Hf4ZnGeC2 in P-6m2 | r2SCAN | plasma energy 3.71 eV | rms band velocity at the Fermi level 4.63 ×10⁵ m/s | ρ$_{0}$ × λ 18.8 ×10⁻¹⁶ Ω m² | lowest free-carrier plasma energy 1.31 eV | ħω_p (max) 4.45 eV | resistivity–mean free path product along the best axis 13.5 ×10⁻¹⁶ Ω m²